Simulation summary

Ge3Si3N8 (Pm), +3% biaxial strain in the (100) plane
functional: DFT (PBE)
volume: 12.2 Å³/atom